Sr2SnTe3 (space group C2/c) was studied in Hartree-Fock, where its computed band gap equals 6.9 eV.
Within r2SCAN, V_Zn[0] (site 2 of 6) in Zn6S5Se (space group Pm) (supercell of 24 atoms) is found to have a mean outward shift of the defect site's first shell of neighbours of -0.044 Å and a largest shift of a host atom of 0.136 Å.